tetragonal Zr3AgZn2 (space group P4mm) by DFT-PBEsol -> density of states within about 0.2 eV of the Fermi level 0.800 states/eV per atom, shear modulus (Hill average) 35.15 GPa, Young's modulus (Hill average) 94.95 GPa, elastic constant C11 136.9 GPa, elastic constant C12 70.99 GPa, elastic constant C13 104.6 GPa
TiPtSi (space group P63mc) by TASK -> density of states within about 0.2 eV of the Fermi level 0.294 states/eV per atom
Ba2Pd3Ga (space group Pmm2) by DFT-HSE06 -> density of states within about 0.2 eV of the Fermi level 0.353 states/eV per atom, shear modulus (Hill average) 16.10 GPa, Young's modulus (Hill average) 43.53 GPa, Poisson's ratio (Hill average) 0.352, longitudinal speed of sound in a polycrystal 3.205 km/s, transverse speed of sound in a polycrystal 1.530 km/s
RuNiAl2 (space group Fm-3m) by DFT (LDA) -> density of states within about 0.2 eV of the Fermi level 0.391 states/eV per atom, mean Fermi velocity 4.630 10⁵ m/s
orthorhombic NbAsS (space group Immm) by DFT-HSE06 -> density of states within about 0.2 eV of the Fermi level 0.622 states/eV per atom
rhombohedral Zr2Mo2C3 (space group R-3m) by vdW-DF-cx -> density of states within about 0.2 eV of the Fermi level 0.389 states/eV per atom
B2 iron monoaluminide by GW (G0W0@PBEsol) -> density of states within about 0.2 eV of the Fermi level 1.142 states/eV per atom, spin polarisation near the Fermi level -79.17 %
CaRu3B2 (space group P6/mmm), on the lattice of CaCo3B2 by WC -> density of states within about 0.2 eV of the Fermi level 0.745 states/eV per atom
tetragonal Ga2PN (space group P4/mmm), (001) plane strained biaxially by +2.4% by DFT-r2SCAN -> density of states within about 0.2 eV of the Fermi level 0.456 states/eV per atom, mean Fermi velocity 4.837 10⁵ m/s, mean in-plane stress, positive in tension 5.614 GPa
TlSiTe3 (space group C2/m) by DFT (LDA) -> density of states within about 0.2 eV of the Fermi level 0.431 states/eV per atom
Ni6Cu2C (space group Fm-3m), on the lattice of Ni6Zn2C by MS-PBEl -> density of states within about 0.2 eV of the Fermi level 1.033 states/eV per atom
tetragonal strontium digermanide (SrGe2) (space group I41/amd) by DFT (LDA) -> density of states within about 0.2 eV of the Fermi level 0.352 states/eV per atom
tetragonal LuRuIn5 (space group P4/mmm), cell parameters taken from LaRuIn5 by MS1 -> density of states within about 0.2 eV of the Fermi level 0.420 states/eV per atom
cubic NbCo2Zn (space group Fm-3m) by r2SCAN+SOC -> density of states within about 0.2 eV of the Fermi level 0.470 states/eV per atom, largest spin moment on one atom 0.787 μB, largest orbital moment on one atom, in size 0.017 μB
HfZrMoZn (space group P4mm) by DFT (LDA) -> density of states within about 0.2 eV of the Fermi level 0.854 states/eV per atom, mean Fermi velocity 3.813 10⁵ m/s
HfTaCN (space group Pmma) by DFT-PBEsol -> density of states within about 0.2 eV of the Fermi level 0.275 states/eV per atom